First-principles data

## fluorite calcium difluoride, Sc incorporated on the Ca sublattice
r²SCAN with HSE06 band edges results
remark: this method missed its lab check
highest stable charge: 1 e

## Al3YN4 in Cm, Zr incorporated on the Y sublattice, alloy with ordered site occupancies
DD-RSH-CAM results
remark: a lower state may be missing; a further charge may be stable; this method missed its lab check
highest stable charge: 1 e
lowest stable charge: 0.00 e